Computed values

Formula & Case & Functional & Remark & Electron Drude effective mass [m0] & Bare plasma frequency ω$_p$ [eV] \\
\hline
c-SrTiO$_3$:W (Pm-3m) with W_Ti on 12.5% of Ti sites, 2.1×10²¹ cm⁻³ & periodic array of neutral dopants, at the undoped r2SCAN lattice, no spin-orbit coupling & LAK on r²SCAN geometries & the same calculation in HSE06 missed its lab check & 0.870 & 2.58 \\
InAlP2 (P-4m2) with Si on 12.5% of the In sites (1.4×10²¹ cm⁻³) & ordered alloy, periodic array of neutral dopants, at the undoped r2SCAN lattice, no spin-orbit coupling & HSE06 on r²SCAN geometries & this method missed its lab check; the sampled k-points may miss some valleys & 0.432 & 2.08 \\